First-principles data

PaIr3 (111) [Pm-3m] on Pt (111) [Fm-3m]; r2SCAN+rVV10; separation work: 4.54 J/m^2; shortest nearest-neighbor distance across the interface: 2.82 Å; contact potential V_c: -1.50 eV
Na (110) [Im-3m] on YH2 (110) [Fm-3m]; r2SCAN+rVV10; separation work: 0.741 J/m^2; shortest nearest-neighbor distance across the interface: 2.28 Å; contact potential V_c: 1.13 eV